First-principles data

LDA run on GaAlTeS (P3m1), -2.4% equibiaxial strain in (0001), other strain components zero finished: energy relative to the unstrained cell = 11.47 meV/atom, mean in-plane stress, positive in tension = -3.168 GPa